Crystal; Symmetry; System; Theory; Remark; Result
MgHg2ZnTe3S; No. 8; -; DFT-HSE06; -; "highest zone-centre vibration of the computed cell 315.7 cm⁻¹; energy of mixing from MgHg2ZnS4 and MgHg2ZnTe4 in the I-42m structure 18.92 meV/atom"
Fe4CoNiB4; No. 12; -; PET-OMat-S (machine-learned potential); -; bulk modulus 227 GPa
ZrC; No. 191; on the lattice of ZrO; DFT-PBEsol; without LO-TO splitting; highest zone-center phonon 785 cm-1
MgMo2Se4; No. 227; -; DFT-r2SCAN; "not the ground state; without LO-TO splitting"; highest zone-center phonon 278 cm-1